DFT results

Task: estimate the r2SCAN result for cubic intermetallic LiZr2Pb (Fm-3m, cubic).
Answer: density ρ 7.70 g/cm3, signed distance to the hull of all other phases (positive above) 245 meV/atom, crystal binding energy relative to isolated atoms 4.00 eV atom⁻¹ and Fermi-level density of states 0.63 per eV per atom

Q: What does r2SCAN give for orthorhombic sodium lithium uranium oxide (NaLiUO4) (Pmc21, orthorhombic)?
A: The density ρ is 6.05 g/cm3, the signed distance to the hull of all other phases (positive above) is 41 meV/atom and the crystal binding energy relative to isolated atoms is 5.61 eV atom⁻¹.

Q: What does r2SCAN give for CaMgPd2 (P4/mmm)?
A: The density ρ is 6.22 g/cm3, the crystal binding energy relative to isolated atoms is 3.64 eV atom⁻¹ and the Fermi-level density of states is 0.386 per eV per atom.

Q: What does r2SCAN+rVV10 give for tetragonal potassium sodium magnesium phosphide (KNaMgP) (P4/nmm, tetragonal)?
A: The density ρ is 1.75 g/cm3, the crystal binding energy relative to isolated atoms is 2.43 eV atom⁻¹ and the Fermi-level density of states is 0.119 per eV per atom.

Task: estimate the r2SCAN+rVV10 result for tetragonal PbCsClF2 (I4mm, tetragonal).
Answer: density ρ 5.82 g/cm3, signed distance to the hull of all other phases (positive above) 32 meV/atom and crystal binding energy relative to isolated atoms 3.85 eV atom⁻¹

Task: estimate the r2SCAN+rVV10 result for rhombohedral AgGe3SbTe5 (R3m, rhombohedral).
Answer: density ρ 6.63 g/cm3, signed distance to the hull of all other phases (positive above) 33 meV/atom and crystal binding energy relative to isolated atoms 3.12 eV atom⁻¹

Task: estimate the rev-vdW-DF2 result for α-SnS.
Answer: density ρ 5.08 g/cm3 and signed distance to the hull of all other phases (positive above) -123 meV/atom
Measurements on it find a density of 5.08 g/cm³ (288 to 298 K).

Task: estimate the r2SCAN+rVV10 result for tetragonal lithium indium bromide (LiInBr4) (I-4, tetragonal).
Answer: density ρ 3.92 g/cm3, signed distance to the hull of all other phases (positive above) 45 meV/atom and crystal binding energy relative to isolated atoms 2.90 eV atom⁻¹